Calculated properties

At the HSE06-D3(BJ)//r2SCAN+rVV10 level, a neutral S atom on Si's site in H-covered Si(001)-2×1, strained by +1.5% in its plane (2.44 nm² cell) (remark: r2SCAN+rVV10 missed its lab check; its electronic state is in doubt; may include the trapping of the dopant's carrier) shows an E(layer 4, under a dimer row) − E(layer 9) of -0.11 eV, a segregation energy from layer 9 to layer 6, negative if favorable of -0.06 eV and a surface segregation energy from atomic layer 9 to atomic layer 1 (top layer = 1), with the site's H displaced to the gas as ½ H2, negative if favourable of -1.38 eV.